First-principles data

[transition-state theory on rev-vdW-DF2//r²SCAN+rVV10 (no better than guessing on published processes)] bare Ru(0001) surface relative to amorphous SiO2 with 4.1 OH nm⁻², initial uptake of bis(ethylbenzene)molybdenum with no inhibitor, under 10 Pa of precursor (remark: this method missed its lab check on sticking probabilities; first steps on ideal surfaces, not a film's selectivity; one patch of a glass that a learned potential made; the limits are for a further step that takes 1 s or no time; the slab has a lower form; this approach missed its lab check on selectivity; uptake on Ru(0001) may be too high; uptake on SiO2 is rough): lower limit of log10 of the uptake rate on Ru(0001) over that on SiO2 (150 °C) = 6.5, lower limit of log10 of the uptake rate on Ru(0001) over that on SiO2 (250 °C) = 6.4, lower limit of log10 of the uptake rate on Ru(0001) over that on SiO2 (350 °C) = 6.3, upper limit of log10 of the uptake rate on Ru(0001) over that on SiO2 (150 °C) = 8.9, upper limit of log10 of the uptake rate on Ru(0001) over that on SiO2 (250 °C) = 10.9, upper limit of log10 of the uptake rate on Ru(0001) over that on SiO2 (350 °C) = 12.3